First-principles data

DFT (r2SCAN) run on manganese at the [1-10] tilt Σ11 (113) symmetric coincidence-site-lattice grain boundary in FCC Rh, one solute atom per 0.84 nm² (remark: only its sign was checked against measurements) finished: ΔW_sep per solute atom (Rice-Wang), solute at the most stable site of either fracture surface, negative for embrittlement = -0.28 eV, Δ(2γ_int), solute at its most stable site on either fracture surface = -0.05 J m⁻²
DFT (r2SCAN) run on Mo impurity in the Σ7 (0001) twist GB of hcp Ru, one solute atom per 1.33 nm² (remark: only its sign was checked against measurements) finished: ΔW_sep per solute atom (Rice-Wang), solute at the most stable site of either fracture surface, negative for embrittlement = -0.25 eV, Δ(2γ_int), solute at its most stable site on either fracture surface = -0.03 J m⁻²
DFT (r2SCAN) run on C segregated at the Σ3 (111)[1-10] symmetric tilt grain boundary in fcc Cu, one solute atom per 0.66 nm² (remark: only its sign was checked against measurements) finished: ΔW_sep per solute atom (Rice-Wang), solute at the most stable site of either fracture surface, negative for embrittlement = -0.26 eV, Δ(2γ_int), solute at its most stable site on either fracture surface = -0.06 J m⁻²
DFT (r2SCAN) run on Tl at the Σ9 symmetric tilt grain boundary with [1-10] tilt axis and (221) habit plane in fcc Au, one solute atom per 0.77 nm² (remark: only its sign was checked against measurements) finished: effect of solute on work of separation, per solute atom, Rice-Wang (positive = cohesion-enhancing, negative = embrittling), without solute rearrangement to other surface sites = -0.72 eV, areal change in separation energy caused by the solute, with no solute rearrangement to other sites on the fracture surface = -0.15 J m⁻²
DFT (PBEsol) run on F segregated at the Σ7 (321)[-111] symmetric tilt grain boundary in fcc Ir, one solute atom per 0.83 nm² (remark: only its sign in r2SCAN was checked against measurements) finished: ΔW_sep per solute atom (Rice-Wang), solute at the most stable site of either fracture surface, negative for embrittlement = -3.47 eV
RPBE run on S substituting for Si at the coincidence interface of tetragonal WSi2(110) with N-terminated TiN(111), one solute atom per 0.71 nm², matched at 4:9 surface cells, rotated by 0.2°, TiN strained by 1.2% and 0.4% (remark: the same calculation in r2SCAN missed its lab check; an idealized interface, with no sites tried inside the TiN; the fracture surfaces are metastable) finished: Rice-Wang ΔW_sep per solute, solute retained on the cleaved WSi2 surface (< 0 embrittling) = -2.52 eV
RPBE run on W at the Σ9 (221)[1-10] symmetric tilt grain boundary in bcc Mo, one solute atom per 0.89 nm² (remark: only its sign in r2SCAN was checked against measurements) finished: ΔW_sep per solute atom (Rice-Wang), solute at the most stable site of either fracture surface, negative for embrittlement = 0.01 eV
DFT (r2SCAN) run on interfacial F in the Mo(110)/N-TaN(0001) coincidence interface (N-terminated TaN, WC structure type), one solute atom per 1.05 nm², matched at 15:14 surface cells, rotated by 0.4°, TaN strained by 1.4% and -0.7% (remark: this method missed its lab check; an idealized interface, with no sites tried inside the TaN; the fracture surfaces are metastable; the host has moments that may be an artifact) finished: Rice-Wang ΔW_sep per solute, solute retained on the cleaved TaN surface (< 0 embrittling) = -4.52 eV, solute effect on work of separation, ΔW_sep per unit area, solute on the TaN cleavage surface = -0.69 J m⁻²
DFT (r2SCAN) run on Ag at the Cu(111)/β-Si3N4(0001) coincidence interface, one solute atom per 0.50 nm², matched at 9:1 surface cells, rotated by 0°, Si3N4 strained by -0.3% and -0.3% (remark: this method missed its lab check; an idealized interface, with no sites tried inside the Si3N4; may not be fully relaxed; the conductor would break within itself first; the fracture surfaces are metastable) finished: Rice-Wang change in work of separation per solute atom, solute on the Cu fracture surface (negative if embrittling) = -0.48 eV, areal change in interface separation energy caused by the solute, solute left on the Cu surface = -0.15 J m⁻²
DFT (r2SCAN) run on P on a grain-boundary Al site in L12 Al3Sc (Σ11 symmetric tilt, plane (113), axis [1-10]), one solute atom per 1.11 nm² (remark: not checked against measurements) finished: ΔW_sep per solute atom (Rice-Wang), solute at the most stable site of either fracture surface, negative for embrittlement = -0.99 eV, Δ(2γ_int), solute at its most stable site on either fracture surface = -0.14 J m⁻², E_seg^FS (substitutional in bulk Al3Sc → lowest-energy site on either fracture surface, negative = bound) = -1.68 eV
RPBE run on F at the Σ9 (114)[1-10] symmetric tilt grain boundary in bcc W, one solute atom per 0.85 nm² (remark: only its sign in r2SCAN was checked against measurements) finished: ΔW_sep per solute atom (Rice-Wang), solute at the most stable site of either fracture surface, negative for embrittlement = -4.03 eV
RPBE run on Zr at the coincidence interface of Mo(001) with TiN(001), one solute atom per 0.79 nm², matched at 8:9 surface cells, rotated by 45°, TiN strained by -0.7% and -0.7% (remark: the same calculation in r2SCAN missed its lab check; an idealized interface, with no sites tried inside the TiN) finished: Rice-Wang ΔW_sep per solute, solute retained on the cleaved TiN surface (< 0 embrittling) = 4.22 eV
DFT (PBEsol) run on interstitial C at the coincidence interface of C54 TiSi2(001) with Ti-terminated TiN(111), one solute atom per 1.38 nm², matched at 7:19 surface cells, rotated by 4.2°, TiN strained by -3.1% and -3.6%, with a the shortest axis and c the longest (remark: the same calculation in r2SCAN missed its lab check; an idealized interface, with no sites tried inside the TiN; the host has moments that may be an artifact; the interface was relaxed in a higher electronic state; the conductor would break within itself first) finished: Rice-Wang ΔW_sep per solute, solute retained on the cleaved TiN surface (< 0 embrittling) = 0.62 eV
DFT (PBEsol) run on interstitial H at the coherent interface of C54 TiSi2(001) with O-terminated α-quartz SiO2(0001), one solute atom per 0.59 nm², matched at 1:1 surface cells, rotated by 0.1°, SiO2 strained by -2.9% and -3.4%, with a the shortest axis and c the longest (remark: the same calculation in r2SCAN missed its lab check; an idealized interface, with no sites tried inside the SiO2; the conductor would break within itself first; the fracture surfaces are metastable; the bare oxygen-rich face may have a lower form) finished: Rice-Wang ΔW_sep per solute, solute retained on the cleaved TiSi2 surface (< 0 embrittling) = -0.58 eV
RPBE run on hydrogen interstitial at the coincident-site interface joining B20 CoSi(001) to the N-terminated TiN(111) face, one solute atom per 1.15 nm², matched at 6:15 surface cells, rotated by 0°, TiN strained by 1.5% and -2.4% (remark: the same calculation in r2SCAN missed its lab check; an idealized interface, with no sites tried inside the TiN; the host has moments that may be an artifact; the interface was relaxed in a higher electronic state) finished: Rice-Wang ΔW_sep per solute, solute retained on the cleaved CoSi surface (< 0 embrittling) = -0.21 eV
RPBE run on S on the Cu site at the (112)[1-10] symmetric tilt grain boundary in θ-CuAl2, one solute atom per 0.83 nm² (remark: not checked against measurements; the fracture surfaces are metastable) finished: ΔW_sep per solute atom (Rice-Wang), solute at the most stable site of either fracture surface, negative for embrittlement = -2.46 eV
DFT (r2SCAN) run on interstitial O at the coincidence interface of Al-terminated θ-CuAl2(001) with TiN(001), one solute atom per 0.72 nm², matched at 1:4 surface cells, rotated by 0°, TiN strained by 0.3% and 0.3% (remark: this method missed its lab check; an idealized interface, with no sites tried inside the TiN) finished: Rice-Wang ΔW_sep per solute, solute retained on the cleaved CuAl2 surface (< 0 embrittling) = -0.33 eV, solute effect on work of separation, ΔW_sep per unit area, solute on the CuAl2 cleavage surface = -0.07 J m⁻²
DFT (r2SCAN) run on phosphorus on Mo sites in the tetragonal MoSi2(110) / Ta-terminated WC-type TaN(0001) coincidence interface, one solute atom per 0.71 nm², matched at 4:9 surface cells, rotated by 0.1°, TaN strained by 2.8% and 2.5% (remark: this method missed its lab check; an idealized interface, with no sites tried inside the TaN; the host has moments that may be an artifact; the conductor would break within itself first) finished: Rice-Wang ΔW_sep per solute, solute retained on the cleaved MoSi2 surface (< 0 embrittling) = -0.49 eV, solute effect on work of separation, ΔW_sep per unit area, solute on the MoSi2 cleavage surface = -0.11 J m⁻²
DFT (PBEsol) run on Ag at the Cu(111)/Al-terminated wurtzite AlN(0001) coincidence interface, one solute atom per 0.72 nm², matched at 13:9 surface cells, rotated by 13.9°, AlN strained by -2.2% and -2.2% (remark: the same calculation in r2SCAN missed its lab check; an idealized interface, with no sites tried inside the AlN; the conductor would break within itself first; includes a transfer of charge that parted faces wouldn't have) finished: Rice-Wang ΔW_sep per solute, solute retained on the cleaved AlN surface (< 0 embrittling) = -0.53 eV
DFT (PBEsol) run on silicon at the coincidence-lattice interface of iridium (111) with the nitrogen-terminated (111) face of TiN, one solute atom per 1.02 nm², matched at 16:13 surface cells, rotated by 13.9°, TiN strained by 0.8% and 0.8% (remark: the same calculation in r2SCAN missed its lab check; an idealized interface, with no sites tried inside the TiN) finished: Rice-Wang ΔW_sep per solute, solute retained on the cleaved TiN surface (< 0 embrittling) = -0.19 eV
DFT (PBEsol) run on C interstitial at the (101) twin boundary in MnP-type NiSi, one solute atom per 1.01 nm² (remark: not checked against measurements; the fracture surfaces are metastable) finished: ΔW_sep per solute atom (Rice-Wang), solute at the most stable site of either fracture surface, negative for embrittlement = -0.80 eV
DFT (r2SCAN) run on Cd segregated at the Σ7 (321)[-111] symmetric tilt grain boundary in fcc Al, one solute atom per 1.19 nm² (remark: only its sign was checked against measurements) finished: ΔW_sep per solute atom (Rice-Wang), solute at the most stable site of either fracture surface, negative for embrittlement = -0.40 eV, Δ(2γ_int), solute at its most stable site on either fracture surface = -0.05 J m⁻²
DFT (r2SCAN) run on RuAl (CsCl prototype), Σ5 (210)[001] symmetric tilt grain boundary, interstitial O, one solute atom per 1.19 nm² (remark: not checked against measurements; the host has moments that may be an artifact) finished: ΔW_sep per solute atom (Rice-Wang), solute at the most stable site of either fracture surface, negative for embrittlement = -1.82 eV, Δ(2γ_int), solute at its most stable site on either fracture surface = -0.24 J m⁻², segregation energy at the free surface for the solute in its preferred site on either fracture surface, zero at an interstitial site in bulk RuAl (negative = segregates) = -2.54 eV
DFT (r2SCAN) run on substitutional Cl on the Ir site at the Σ3 (112)[1-10] symmetric tilt grain boundary of CsCl-type IrAl, one solute atom per 0.88 nm² (remark: not checked against measurements) finished: ΔW_sep per solute atom (Rice-Wang), solute at the most stable site of either fracture surface, negative for embrittlement = -5.45 eV, Δ(2γ_int), solute at its most stable site on either fracture surface = -0.99 J m⁻², E_seg^FS (substitutional in bulk IrAl → lowest-energy site on either fracture surface, negative = bound) = -6.97 eV